* cubic Ra2GdSbO6 [Fm-3m, No. 225], 155Gd Mössbauer spectrum: DFT-r2SCAN gadolinium isomer shift δ_IS (rel. to source in SmPd3 matrix) 0.50 mm/s, e²qQ for Gd 0.00 mm/s
* rhombohedral GdInTe2 [R-3m, No. 166], 155Gd Mössbauer spectrum: r2SCAN+rVV10 gadolinium isomer shift δ_IS (rel. to source in SmPd3 matrix) 0.55 mm/s, e²qQ for Gd -0.34 mm/s, electric field gradient V_zz at Gd -0.77 ×10²¹ V/m², EFG asymmetry parameter η at the Gd site 0.15
* cubic Rb2LiGdCl6 [Fm-3m, No. 225], 155Gd Mössbauer spectrum: r2SCAN+rVV10 gadolinium isomer shift δ_IS (rel. to source in SmPd3 matrix) 0.50 mm/s, e²qQ for Gd 0.00 mm/s
* monoclinic Gd2Cr2C3 [C2/m, No. 12], 155Gd Mössbauer spectrum: DFT-r2SCAN gadolinium isomer shift δ_IS (rel. to source in SmPd3 matrix) 0.45 mm/s, e²qQ for Gd -7.28 mm/s, electric field gradient V_zz at Gd -16.5 ×10²¹ V/m², EFG asymmetry parameter η at the Gd site 0.70
* GdCr2Si2 [I4/mmm], 155Gd Mössbauer spectrum: DFT-r2SCAN gadolinium isomer shift δ_IS (rel. to source in SmPd3 matrix) 0.52 mm/s, e²qQ for Gd -1.75 mm/s, electric field gradient V_zz at Gd -3.97 ×10²¹ V/m², EFG asymmetry parameter η at the Gd site 0.00
* orthorhombic CsGdCdSe3 [Cmcm, No. 63], 155Gd Mössbauer spectrum: r2SCAN+rVV10 gadolinium isomer shift δ_IS (rel. to source in SmPd3 matrix) 0.53 mm/s, e²qQ for Gd 3.25 mm/s, electric field gradient V_zz at Gd 7.38 ×10²¹ V/m², EFG asymmetry parameter η at the Gd site 0.47